DFT results

compound	space group	case	functional	remark	result
Mo3GaN5	P31m	-	r2SCAN meta-GGA	the magnetic order is undecided	net spin moment 0.01 μB/atom
Ga6CrTi11	P-31m	-	r2SCAN meta-GGA	the magnetic order is undecided	highest magnetic moment on any atom 1.71 μB
YKSe2	R-3m	-	HSE06 hybrid DFT	-	calculated bandgap energy 2.77 eV
PtZnS2	P4_2/mmc	(001)-oriented surface	r2SCAN meta-GGA	-	ionization potential (IP) 5.24 eV
Cs4(CN)Br3	R3m	-	HSE06 hybrid DFT	-	calculated bandgap energy 5.70 eV
HfB4O8	Pnma	-	HSE06 hybrid DFT	-	calculated smallest direct band-gap energy Eg,dir 5.84 eV; calculated density 5.45 g/cm3; decomposition energy (negative if stable) 35 meV atom⁻¹
BaSiAs2S6	P2_1	NSP calculation	r2SCAN meta-GGA	-	average volume per atom 27.9 Å^3/atom
V2FeIr	Ama2	-	r2SCAN meta-GGA	-	highest magnetic moment on any atom 2.64 μB; μ0M 0.34 T; magnitude of the spin polarization at the Fermi level 27 %